DFT results

We ran r2SCAN0 on cubic Rb2SiF6 [No. 225] and found that its theoretical Eg is 10.99 eV.
When the (110) surface of Y3GaC [Pm-3m] is calculated with r²SCAN, the surface energy per unit area is 1.27 J m⁻².
When HgI2 [Pa-3] is calculated with vdW-DF3-opt2, the volumetric mass density is 5.86 g/cm³ and the formation energy with respect to competing phases is 67 meV per atom. As measured, HgI2 (α (red, tetragonal), P42/nmc) has a density of 6.3 g/cm³.
We ran HSE06 on olivine-type LiScSiO4 and found that its formation energy is -3.12 eV/atom.